formula	space group	case	method	density of states within about 0.4 eV of the Fermi level [states/eV per atom]
L12 TiAl3	Pm-3m	V substituting for Ti, 1 in 8	HISS	0.419
Ta2Mo	P-3m1	-	HSE12	0.733